Calculated properties

Task: estimate the DFT (PBE) result for LaPtIn (space group P$\bar{6}$2m, hexagonal).
Answer: density of states N(E) averaged over approximately E$_F$ ± 0.2 eV 0.706 states/eV per atom

Q: What does DFT (PBEsol) give for CuHfTiBi$_3$ (space group Pmm2, orthorhombic) ([001]–[100] shear strain: +4.5%)?
A: The density of states N(E) averaged over approximately E$_F$ ± 0.2 eV is 0.690 states/eV per atom, the strain energy is 4.040 meV atom⁻¹ and the shear stress component is 1.295 GPa.

Task: estimate the PBE+SOC result for a freestanding sheet of TaMoS$_4$ (uniaxial strain ε$_{yy}$ = +1%, y in-plane and ⊥ shortest lattice vector).
Answer: density of states N(E) averaged over approximately E$_F$ ± 0.2 eV 0.446 states/eV per atom

Task: estimate the revPBE result for PdNiGeSi (space group Pmn2$_1$, orthorhombic) (under biaxial strain of -0.5% in the (100) plane).
Answer: density of states N(E) averaged over approximately E$_F$ ± 0.2 eV 0.333 states/eV per atom, strain energy 0.240 meV atom⁻¹ and mean in-plane stress (negative in compression) -0.480 GPa

Task: estimate the DFT (PBEsol) result for α-WB.
Answer: density of states N(E) averaged over approximately E$_F$ ± 0.2 eV 0.299 states/eV per atom

Q: What does DFT (LDA) give for SnGe (space group I2$_1$2$_1$2$_1$, orthorhombic) (under biaxial strain of -2.4% in the (001) plane)?
A: The density of states N(E) averaged over approximately E$_F$ ± 0.2 eV is 0.054 states/eV per atom.

Q: What does DFT (LDA) give for Si (space group Pm-3m)?
A: The density of states N(E) averaged over approximately E$_F$ ± 0.2 eV is 0.426 states/eV per atom and the mean Fermi speed is 13.33 10⁵ m/s.

Task: estimate the vdW-DF-C09 result for LiMo$_3$Te$_6$ (space group P$\bar{3}$m1, trigonal).
Answer: density of states N(E) averaged over approximately E$_F$ ± 0.2 eV 0.578 states/eV per atom

Q: What does SCAN give for LaTi$_2$BiO$_6$ (space group R32, rhombohedral)?
A: The density of states N(E) averaged over approximately E$_F$ ± 0.2 eV is 0.392 states/eV per atom.

Q: What does DFT (PBE) give for Mo$_4$FeNiB$_4$ (space group C2/m, monoclinic)?
A: The density of states N(E) averaged over approximately E$_F$ ± 0.2 eV is 0.456 states/eV per atom.

Task: estimate the DFT (PBE) result for γ-TiAl (space group P4/mmm) (+2% uniaxial strain along [100]).
Answer: density of states N(E) averaged over approximately E$_F$ ± 0.2 eV 0.911 states/eV per atom, mean Fermi speed 3.677 10⁵ m/s, strain energy 3.297 meV atom⁻¹ and axial stress under uniaxial loading (tensile positive) 2.831 GPa

Task: estimate the PBE+D3(BJ) result for Cu4SnAs4 (space group P-43m).
Answer: density of states N(E) averaged over approximately E$_F$ ± 0.2 eV 0.495 states/eV per atom